Calculated properties

Rb3IrO5 (Cmcm)
functional: DFT-r2SCAN
calculated bandgap: 0.98 eV

Ga3InSe5 (P3m1, No. 156)
functional: DFT-HSE06
calculated bandgap: 1.28 eV

WV15Nb15HfO80 (Pm, No. 6)
functional: DFT-HSE06
calculated bandgap: 3.23 eV

AcAsS (P2_1/m, No. 11), start: r²SCAN
functional: GW (G0W0@r2SCAN)
calculated bandgap: 1.09 eV

MgCaTe2 (I-42d, No. 122)
functional: HSE06+D3
calculated bandgap: 2.43 eV

Sn4TiGe3O12 (P-1, No. 2)
functional: DD-RSH-CAM with spin-orbit coupling
calculated bandgap: 3.51 eV

MgAgGe22O46 (P2/m, No. 10)
functional: r2SCANh
calculated bandgap: 2.02 eV

Be5Sb2Te4 (I4_1/amd, No. 141)
functional: DFT-HSE06
calculated bandgap: 1.43 eV

Ru7Ta2Ti2CsSb6 (I-4m2, No. 119)
functional: optB86b-vdW
calculated bandgap: 0.00 eV

tetragonal ZnF2
functional: an optimally tuned hybrid with spin-orbit coupling
calculated bandgap: 9.12 eV
lab value: band gap 7.0 eV

1T-PdSe2
functional: r2SCAN+rVV10
calculated bandgap: 0.00 eV
lab value: PdSe2 (Pbca): band gap 0.4 eV (thermal gap)

ordered In0.5Al0.5As (Pna2_1, No. 33)
functional: DFT-HSE06
calculated bandgap: 1.60 eV

Ba4Mn3TiP8O28 (P1, No. 1)
functional: r2SCAN+U
calculated bandgap: 2.21 eV

RuCa6O8 (Fm-3m, No. 225)
functional: DFT-HSE06
calculated bandgap: 2.07 eV

c-In2O3
functional: DD-r2SCANH with spin-orbit coupling
calculated bandgap: 3.50 eV
lab value: band gap 2.9 eV (cubic bixbyite, indirect)

Ca2La2NiO6(O2) (P21/c)
functional: DD-r2SCANH with spin-orbit coupling
calculated bandgap: 3.28 eV